rev-vdW-DF2 predicts that P at a subsurface interstitial site of Si-terminated IrSi(011) (lattice parameters ordered b < a < c, 1.3 atoms nm⁻² P, minimum-energy site 2.15–4.3 Å into the slab) (remark: a whole plane shifted sideways, so it may depend on the slab's size) has a perpendicular height of phosphorus measured from the outermost atoms of the clean surface of -4.30 Å, a distance between P and the closest Si atom of 2.18 Å, a distance between P and the closest Ir atom of 2.22 Å and an AIM atomic charge q_P of -0.12 e.